Crystal, Symmetry, Theory, Ordinary refractive index, nc
AgSScSe, R3m, DFT (r2SCAN), 2.834, 2.822